Calculated properties

r2SCAN on HSE06 geometries gives a N-on-Ga antisite (N_Ga) in wurtzite gallium nitride (charge +1, spin 1/2, about C3v symmetry, nucleus: Ga with 4 N at 1.95 to 1.97 Å, 5.57 Å from the atom with the most spin) (remark: the isotropic part lacks core polarization; in a test radical the isotropic part was over 25% off the all-electron value) an isotropic hf interaction constant a of ⁶⁹Ga of -4.13 MHz and a dipolar hyperfine coupling T(⁶⁹Ga) (A∥ = A_iso + 2T) of 0.21 MHz.